First-principles data

[Ce(OH)(H2O)7]2+ (solvent: water), dodecahedral, doublet; ωB97M-V/SMD//B3LYP-D4 with no outer waters; IAO charge on Ce 1.40 e; IAO group charge averaged over the water ligands 0.15 e; net IAO charge on coordinated hydroxide -0.45 e; IAO partial charge of the most positively charged hydrogen atom 0.428 e; spin population ρs(Ce) 1.01
gaseous OsI2, name: osmium diiodide; PBE0-D3(BJ)//ωB97X-D3(BJ) (remark: not checked against measurements); vertical ionization energy 8.41 eV; first adiabatic ionization energy 8.38 eV; adiabatic electron affinity (AEA) 2.82 eV
the gas-phase oxidative addition RhCl(CO)2 + CH3CH2I → Rh(C2H5)ClI(CO)2; ωB97X-D3(BJ); activation entropy ΔS‡ at 298 K and 1 bar for the singlet pathway from isolated reactants -180.5 J/(mol K); ΔZPVE from the separated reactants to the singlet TS -0.4 kJ mol⁻¹
gas-phase abstraction Pt(MeCp)(CH3)3 + CH3 → Pt(cyclo[C(CH2)CHCHCHCH])(CH3)3 + CH4; ωB97X-D3(BJ); ΔS of reaction at 1 bar and 298 K -13.2 J/(mol K); reaction zero-point energy change ΔE_ZPE 4.3 kJ mol⁻¹
isolated Se⁰–In⁰ atom pair, lowest electronic state found, relative to the separate atoms; scalar-relativistic MP2 (remark: not checked against measurements); interaction potential at an internuclear distance of 0.45 Å 3392.7 eV; interaction potential at an internuclear distance of 0.5 Å 2430.6 eV; interaction potential at an internuclear distance of 0.6 Å 1358.4 eV; interaction potential at an internuclear distance of 0.7 Å 816.3 eV; interaction potential at an internuclear distance of 0.8 Å 501.4 eV; interaction potential at an internuclear distance of 0.9 Å 305.7 eV
aqueous Ge-Si scission with OH⁻ as the etching species (Ge(SiH3)2F-SiH3 cluster for SiGe), 3 further explicit waters, etchant at 1 mol/L, associative path; ωB97M-V/C-PCM//B3LYP-D4 (remark: this method missed its lab check); ΔG of the product complex vs. separated reactants (25 °C) -27.7 kJ mol⁻¹
GaN(10-10), with one NH2 on each top Ga and one H on each top N, reaction NH2* + H2S → SH* + NH3 (surface group's replacement), 0.99 nm² cell; rev-vdW-DF2//r2SCAN+rVV10 (remark: not checked against measurements); adsorption energy before reaction (negative if bound) -0.35 eV; reaction energy ΔE, separated reactants → separated products -0.49 eV; reaction energy from separated reactants to separated products, best site found -0.65 eV; reaction energy ΔE, separated reactants → adsorbed products (before desorption) -0.81 eV; energy required to desorb the gaseous product 0.32 eV
ZnO:In (P6_3mc, N_In = 8.8×10²⁰ cm⁻³, substitutional on 2.08% of the Zn sublattice), periodic array of neutral dopants, at the undoped r2SCAN lattice, no spin-orbit coupling; HSE06 on r2SCAN geometries (remark: this method missed its lab check); height of the Fermi level above the valence band top 3.333 eV; blue shift of the absorption edge 0.943 eV; optical m* for n-type carriers 0.416 m₀; unscreened plasma frequency 1.71 eV
formation of OsH(O)3(OH) from OsO4 and H2 via gas-phase addition; transition-state theory with Eckart tunneling on ωB97M-V//ωB97X-D3(BJ) (remark: not checked against measurements; may be far slower at low pressure); log10 per-collision reaction probability (HPL, 100 °C) -32.5; log10 per-collision reaction probability (HPL, 200 °C) -27.1; log10 per-collision reaction probability (HPL, 300 °C) -23.1; log10 per-collision reaction probability (HPL, 400 °C) -20.1
gas-phase dissociative electron attachment e⁻ + InMe2(NC4H8) → InMe(NC4H8)⁻ + CH3, ligand: pyrrolidino; B2GP-PLYP-D3(BJ)//ωB97X-D3(BJ) (remark: not checked against measurements); thermochemical threshold at 0 K 1.03 eV
amorphous HfO2 with 6.7 OH per nm², reaction OH* + BuSH → SBu* + H2O (BuSH = butanethiol), 1.19 nm² cell; ωB97M-V//r2SCAN+rVV10 (remark: r2SCAN+rVV10 missed its lab check on barriers; a lower path may exist; one patch of a glass that a learned potential made); ETS − EIS, with the adsorbed state as initial state (IS) 0.65 eV; transition-state level, with the zero of energy at the separated reactants -0.52 eV
H loss from cyclo[CCHCHCHCHCH]* to the surface, giving cyclo[CCCHCHCHCH]* + H*, on Ru(10-15); harmonic transition-state theory on RPBE//rev-vdW-DF2; lg(k_fwd/s⁻¹) at 200 °C 6.1; lg(k_fwd/s⁻¹) at 300 °C 7.4; lg(k_fwd/s⁻¹) at 400 °C 8.3; log₁₀(k_−1/s⁻¹), reverse step, per site with θ = 1 for each reacting adsorbate, T = 300 °C 6.8
amorphous SiOCN containing 11 atomic percent hydrogen (modeled as Si40O40N18C10H14), reaction Si-O + H2 → Si-H + H-O of one molecule with one Si-O bond, at one 1.63 Å bond picked as typical, with the attacked Si bonded to 2 O, 1 N and 1 C, and the leaving O to 2 Si at an angle of 126° to the bond; r2SCAN on r2SCAN+rVV10 geometries (remark: not checked against measurements; the glass is a bond-switching model); ΔE(free molecule + empty glass → pre-reaction complex) -0.03 eV
amorphous indium gallium zinc oxide with an atomic ratio of In:Ga:Zn = 1:2:1, O atom (bonded to 1 In and 2 Ga; 2.78 Å from the defect) at an O vacancy (charge +2; the missing O was bonded to 2 Ga and 1 Zn; nearest metals Zn at 2.2 Å, Ga at 2.3 Å, Ga at 2.3 Å, Ga at 3.0 Å and Ga at 3.2 Å); r2SCAN meta-GGA (remark: not checked against measurements; a learned potential made the glass; without the cell's charged background, about 0.2 eV higher per unit of positive charge; with the core hole its sign may differ); initial-state oxygen 1s core-electron binding energy minus its mean value in the film without defects 0.13 eV; O 1s BE shift (initial state only, same atom, defective minus pristine) 0.33 eV
cubic AlMo3 in Pm-3n, unsupported (111) film with a thickness of 0.46 nm, made, 7 atomic layers, both faces Al-terminated, 300 K, current along [10-1]; PBEsol + non-self-consistent spin-orbit coupling on rescaled r2SCAN geometries (remark: not checked against measurements); ballistic conductance per unit width for a Fermi level shift of -0.2 eV 1.18 G₀/nm; ballistic conductance per unit width for a Fermi level shift of -0.1 eV 2.00 G₀/nm; ballistic conductance per unit width for a Fermi level shift of +0.1 eV 2.43 G₀/nm; ballistic conductance per unit width for a Fermi level shift of +0.2 eV 2.41 G₀/nm
low-density non-crystalline InGaZnO4 (mass density 5.53 g/cm³), O atom (bonded to 2 In and 1 Zn; 3.48 Å from the defect) at interstitial H (charge +1; as a hydroxyl; nearest metals Zn at 2.4 Å, In at 2.6 Å, In at 2.7 Å, Ga at 2.9 Å and In at 3.4 Å); HSE06 on r2SCAN geometries (remark: such values missed their lab check; a learned potential made the glass; includes a lasting rearrangement of the glass); C_Q(¹⁷O) 5.61 MHz
4H-silicon carbide, Ti–vacancy defect pair (Ti_Si–V_Si), 4H polytype, charge -2, spin 1, on the hexagonal site of Si and the quasi-cubic site of Si, about Cs symmetry, nucleus: Si with 4 C at 1.83 to 1.91 Å, 1.83 Å from the atom with the most spin, mean of 2 alike, the 3rd highest in isotropic coupling's size of 3 such; DD-PBE0 on HSE06 geometries (remark: the isotropic part lacks core polarization); A_iso(²⁹Si) 10.1 MHz; axial component b of the ²⁹Si hyperfine tensor (A∥ = a + 2b) -0.48 MHz
amorphous SiO2 with 4.1 OH per nm², reaction O-H* + AlEt3 → O-AlEt2* + C2H6 (AlEt3 = triethylaluminium) at a full inhibitor layer of (dimethylamino)trimethylsilane (bound by SiMe3(NMe2) + H* → SiC3H9* + C2H7N; 2.8 per nm²), less one molecule per cell,, 1.45 nm² cell, gas at 10 Pa; transition-state theory on r2SCAN+rVV10 (remark: not checked against measurements; one patch of a glass that a learned potential made; the slab has a lower form; with estimated vibrations); log10 k in s⁻¹ for the product desorption step at 250 °C 12.8; log10 of the fraction of impinging molecules that react at 250 °C -2.6
amorphous Si3N4 surface with 4.3 NH2 nm⁻² and 4.3 NH nm⁻², reaction N-H* + HfCl4 → N-HfCl3* + HCl at a full inhibitor layer of butyltrihydroxysilane (bound by Si(nBu)(OH)3 + NH2* → SiC4H11O3* + NH3; 3.4 per nm²), less one molecule per cell,, 1.16 nm² cell, gas at 10 Pa; transition-state theory on ωB97M-V//r2SCAN+rVV10 (remark: not checked against measurements; an unconfirmed saddle; its edge-sharing tetrahedra may be unusually reactive; one patch of a glass that a learned potential made; the reference layer relaxed to a lower form; the slab has a lower form; with estimated vibrations); log10 of the first-order rate constant for reaction of the adsorbed species, in s⁻¹, at 250 °C -4.0
anatase TiO2 with 1 Be for Ti and 1 O vacancy in 8 formula units, lowest arrangement found, stress-free, space group P1, the ideal anatase cell's axes a ≤ b; PBEsol on r2SCAN+rVV10 geometries (remark: not checked against measurements); ⟨Z*aa⟩ of Ti 5.77 e; site-averaged b-axis Born effective charge of titanium 5.00 e; mean Born effective charge Z*cc of Ti 5.17 e; ⟨Z*aa⟩ of Be 2.35 e; site-averaged b-axis Born effective charge of beryllium 2.47 e; mean Born effective charge Z*cc of Be 2.88 e
gaseous SiF2ClBr, name: bromochlorodifluorosilane; ωB97M-V//ωB97X-D3(BJ); energy change of the cation on relaxation from the neutral geometry -0.47 eV
one Ti atom on suspended single-layer 1H-WSe2 with a vacancy cluster of one W plus three nearest-neighbour Se atoms, cut from the top face, at the transition state for passing through; r2SCAN+rVV10; E_def(sheet) 1.75 eV
MoO(NH)Cl2* → MoOCl2* + NH* on the Mo/N-terminated β-Mo2N(001) surface; optB88-vdW//rev-vdW-DF2 (remark: this method puts whole depositions too far uphill); ΔrE for separately adsorbed species 0.39 eV
Cl-for-O substitution in amorphous In-Zn oxide with 1 In to every 5 Zn, at an O site originally bonded to Zn at 1.94 Å, Zn at 1.94 Å, Zn at 2.03 Å, Zn at 2.14 Å, Fermi level at the conduction band minimum, against ½Cl2 and ½O2; HSE06 (relaxed in HSE06) (remark: a learned potential made the glass; not checked against measurements; one site in one model); ΔEf (charge +1) 0.82 eV